With HSE06 hybrid DFT, we obtain for Cu$_3$K$_2$RbP$_2$ (space group R$\bar{3}$m, #166) (ε_[11$\bar{2}$0] = +1.5%, uniaxial) (remark: doubtful) an electron effective mass m* of 0.41 m_0.
With Stillinger-Weber (force field), we obtain for Cd2ZnS2Te (space group P3m1) (-1.5% uniaxial strain along [1-100]) an E$_{strained}$ − E$_{unstrained}$ of 1.695 meV per atom and an applied uniaxial stress (σ > 0 for tension) of -1.418 GPa.
With MS1, we obtain for InPt$_7$ (space group Fm$\bar{3}$m, #225) an average volume per atom of 15.2 Å3/atom.
With PBEsol+DMFT, we obtain for Nb3CrN4 (space group R-3m) a maximum dynamically screened moment of a d shell in the paramagnetic state of 2.000 μB and an instantaneous d-shell moment (maximum over sites) of 2.513 μB.
With r2SCAN meta-GGA, we obtain for Cd3Se2S (space group Pm) a calculated density of 5.263 g/cc, a ⟨d$_{NN}$⟩ of 2.594 Å, a unit-cell edge length a of 7.416 Å, a unit cell dimension b of 4.282 Å, a length of lattice vector c of 10.76 Å and a lattice angle β of the conventional cell of 103.3 °.
With HSE06 hybrid DFT, we obtain for Sc$_2$YSi$_4$ (space group Immm, #71) a bulk modulus of 106 GPa.
With r2SCAN+D3(BJ), we obtain for NbSeS (space group R$\bar{3}$m, #166) a DOS within ~0.4 eV of E$_F$ of 0.507 states/eV per atom.
With SevenNet-0 (machine-learned potential), we obtain for CaPAsO6 (space group P312) a C$_{44}$ of 49.90 GPa, a Poisson's ratio from the Hill-averaged bulk and shear moduli of 0.270, a longitudinal wave velocity of the polycrystalline aggregate of 7.356 km s⁻¹, an aggregate shear-wave velocity V$_S$ of 4.132 km s⁻¹ and a Debye temperature from elastic constants of 613.5 K.